cleavage of the Hf–O bond by H2O2 (O–O bond retained) in water for the Hf(OH)F2-OHf(OH)3 cluster model of HfO2, 3 further explicit waters, etchant at 1 mol/L, a path on which the metal first binds the new group
functional: PBE0-D3(BJ)/SMD//B3LYP-D4
remark: this method missed its lab check; the metal has fewer neighbors than in many solids, so may react far more easily than its film; the metal may hold too few waters; ωB97M-V's barriers on metals are below measured ones; forms with a further bridge, which can be much lower, were left out
Gibbs energy barrier at 25 °C (largest rise from the reactants or any minimum reached first): 60.8 kJ/mol
log10 of the Eyring rate per bond in s⁻¹ (25 °C, 1 mol/L of etchant): 2.1